crystal; method; interface energy [J/m²]
interface between Zn and ZnS(001); r²SCAN; 0.732